First-principles data

- Sc3CrC4 (scandium chromium carbide) (space group Immm, orthorhombic): r²SCAN N_3d(EF) of Sc in states/(eV·Sc atom) 0.074, N_3d(EF) of Cr in states/(eV·Cr atom) 0.10, N_2p(EF) of C in states/(eV·C atom) 0.057
- Ba-Pt-Zn-In compound Ba2Pt4ZnIn3 (space group P-4m2, tetragonal): r²SCAN imaginary part of the dielectric constant due to interband transitions at 0.5 eV 57, imaginary part of the dielectric constant due to interband transitions at 0.75 eV 40, imaginary part of the dielectric constant due to interband transitions at 1 eV 33, imaginary part of the dielectric constant due to interband transitions at 1.25 eV 26, imaginary part of the dielectric constant due to interband transitions at 1.5 eV 19, imaginary part of the dielectric constant due to interband transitions at 2 eV 12
- La6BiAs3P2 (space group C2/m, monoclinic): r²SCAN+rVV10 total solar absorptance of an opaque surface 65 %, VLT (10 nm film) 47 %, width of the hyperbolic frequency range 0.00 eV, mean ε2 over 800–2500 nm (interband only, no Drude term) 9.7
- Ca-Ag-Al compound Ca5Ag4Al (space group P4/mmm, tetragonal): r²SCAN (remark: metallic, and in good metals electrons carry most of the heat) bulk-to-shear modulus ratio 2.06, longitudinal sound velocity vL 3.91 km/s, shear wave velocity 2.12 km/s, average sound velocity 2.37 km/s, T_Debye 241 K, minimal lattice thermal conductivity (k_min) 0.53 W/(m K)
- rock salt SnP (space group Fm-3m, cubic): r²SCAN λ_dip (reflectance) 510 nm, dip reflectance 65 %
- MnRhZn2 (space group Fm-3m): r²SCAN enthalpy of formation -0.37 eV atom⁻¹
- Nb-Os-Pt compound Nb6OsPt (space group Pm-3, cubic): r²SCAN DOS at EF with SOC 0.58 per eV per atom, E_coh with spin-orbit coupling 6.79 eV atom⁻¹
- SrScPO (space group Pmc21): r²SCAN minimum Sc–O interatomic distance 2.00 Å, minimum Sc–P interatomic distance 2.54 Å, minimum Sr–O interatomic distance 2.55 Å
- Ba2Cu2PuSe5 (barium copper plutonium selenide) (space group C2/m, monoclinic): HSE06 calculated minimum direct band gap 0.54 eV
- ordered W0.5Mo0.5 (space group Cm, monoclinic): r²SCAN modulus of rigidity (G) 144 GPa, elastic modulus 371 GPa, transverse contraction ratio 0.29, ρ_calc 14.7 g/cm³, bulk modulus B 296 GPa, universal elastic anisotropy (AU) 0.10
- Ca-Ga-Sn compound Ca2GaSn4 (space group I4/mmm, tetragonal): r²SCAN mean Bader basin volume V_Bader of Ca 15.1 Å^3, mean Bader basin volume V_Bader of Ga 25.1 Å^3, mean Bader basin volume V_Bader of Sn 34.4 Å^3
- Ca4Cu5Si3 (calcium copper silicide) (space group Cm, monoclinic): r²SCAN enthalpy of formation -0.35 eV atom⁻¹